{"compound": "LuAuSn", "space_group": "F-43m", "system": "element: Au", "method": "PBEsol, harmonic", "root-mean-square displacement of Au along one axis at 298 K by PBEsol [Å]": 0.081}
{"compound": "Hf-Au compound HfAu₃", "space_group": "Pmmn", "system": "element: Au", "method": "PBEsol, harmonic", "root-mean-square displacement of Au along one axis at 298 K by PBEsol [Å]": 0.079}
{"compound": "scandium gold germanide (ScAuGe)", "space_group": "P6₃mc", "system": "element: Au", "method": "PBEsol, harmonic", "root-mean-square displacement of Au along one axis at 298 K by PBEsol [Å]": 0.089}
{"compound": "PtAu2", "space_group": "I4/mmm", "system": "element: Au", "method": "PBEsol, harmonic", "root-mean-square displacement of Au along one axis at 298 K by PBEsol [Å]": 0.080}